Task: estimate the DFT-HSE06 result for Cs5AuO2Te in P4/mmm (+1.5% uniaxial strain along [001], other dimensions held).
Answer: avg. NN distance r_NN 2.790 Å, minimum first-shell coordination distance d_min of Te 4.016 Å and distance from tellurium to the furthest atom in its first coordination sphere 4.244 Å